First-principles data

| Compound | Case | Functional | Remark | Transition level above valence band of 4H-SiC (+1/-1) [eV] | Transition level below conduction band of 4H-SiC (+1/-1) [eV] | Transition level above valence band of amorphous SiO2 (+1/-1) [eV] | Transition level below conduction band of amorphous SiO2 (+1/-1) [eV] |
|---|---|---|---|---|---|---|---|
| H interstitial near the nitrided SiO2/4H-SiC interface on the polar faces | depth 0.3 Å in a-SiO2 from interface 2, C-face 4H-SiC(000-1)/nitrided SiO2, binds to 1 N in charge state +1 and to 1 C in charge state -1 | hybrid DFT (HSE06) | one site in one model; includes a wider rearrangement of the stack; its rebonding leaves an atom further out short of a bond; this method missed its lab check | 1.59 | 1.54 | 3.86 | 3.61 |